Computed values

| crystal | system | method | remark | result |
|---|---|---|---|---|
| gaseous AuMe(PH3) | name: methyl(phosphine)gold | binary-encounter-Bethe (BEB) theory on G0W0 levels//ωB97X-D3(BJ) | not checked against measurements | total electron ionization cross section at 10 eV 0.265 Å²; total electron ionization cross section at 12 eV 1.31 Å²; total electron ionization cross section at 15 eV 3.35 Å²; total electron ionization cross section at 20 eV 7.05 Å²; total electron ionization cross section at 30 eV 11.8 Å²; total electron ionization cross section at 50 eV 15.2 Å² |
| gaseous SnMeI | name: iodo(methyl)tin | binary-encounter-Bethe (BEB) theory on G0W0 levels//ωB97X-D3(BJ) | not checked against measurements | total electron ionization cross section at 10 eV 0.544 Å²; total electron ionization cross section at 12 eV 2.21 Å²; total electron ionization cross section at 15 eV 4.60 Å²; total electron ionization cross section at 20 eV 8.10 Å²; total electron ionization cross section at 30 eV 12.0 Å²; total electron ionization cross section at 50 eV 13.9 Å² |
| gaseous ReO2 | name: rhenium dioxide | binary-encounter-Bethe (BEB) theory on Hartree-Fock orbitals with an ωB97M-V threshold | not checked against measurements | total electron ionization cross section at 10 eV 0.00360 Å²; total electron ionization cross section at 12 eV 0.170 Å² |
| gaseous Ni(CO)3(N2) | name: tricarbonyl(dinitrogen)nickel | binary-encounter-Bethe (BEB) theory on G0W0 levels//ωB97X-D3(BJ) | not checked against measurements | total electron ionization cross section at 10 eV 0.379 Å²; total electron ionization cross section at 12 eV 0.883 Å²; total electron ionization cross section at 15 eV 1.56 Å²; total electron ionization cross section at 20 eV 3.90 Å²; total electron ionization cross section at 30 eV 8.62 Å²; total electron ionization cross section at 50 eV 13.4 Å² |
| gaseous Li(OH) | name: hydroxolithium | binary-encounter-Bethe (BEB) theory on G0W0 levels//ωB97X-D3(BJ) | not checked against measurements | total electron ionization cross section at 10 eV 0.199 Å²; total electron ionization cross section at 12 eV 0.671 Å²; total electron ionization cross section at 15 eV 1.34 Å²; total electron ionization cross section at 20 eV 2.32 Å²; total electron ionization cross section at 30 eV 3.48 Å²; total electron ionization cross section at 50 eV 4.39 Å² |
| gaseous IrMeCl3 | name: trichloro(methyl)iridium | binary-encounter-Bethe (BEB) theory on G0W0 levels//ωB97X-D3(BJ) | not checked against measurements | total electron ionization cross section at 10 eV 0.0915 Å²; total electron ionization cross section at 12 eV 0.725 Å²; total electron ionization cross section at 15 eV 3.14 Å²; total electron ionization cross section at 20 eV 7.94 Å²; total electron ionization cross section at 30 eV 14.2 Å²; total electron ionization cross section at 50 eV 19.0 Å² |
| gaseous PtCp(OH) | name: (cyclopentadienyl)(hydroxo)platinum | binary-encounter-Bethe (BEB) theory on G0W0 levels//ωB97X-D3(BJ) | not checked against measurements | total electron ionization cross section at 10 eV 0.589 Å²; total electron ionization cross section at 12 eV 1.96 Å²; total electron ionization cross section at 15 eV 4.46 Å²; total electron ionization cross section at 20 eV 8.92 Å²; total electron ionization cross section at 30 eV 15.2 Å²; total electron ionization cross section at 50 eV 20.3 Å² |
| gaseous S(OEt)2 | name: diethoxosulfur | binary-encounter-Bethe (BEB) theory on Hartree-Fock orbitals with an ωB97M-V threshold | not checked against measurements | total electron ionization cross section at 10 eV 0.299 Å²; total electron ionization cross section at 12 eV 0.691 Å²; total electron ionization cross section at 15 eV 1.77 Å²; total electron ionization cross section at 20 eV 4.98 Å²; total electron ionization cross section at 30 eV 10.3 Å²; total electron ionization cross section at 50 eV 15.1 Å² |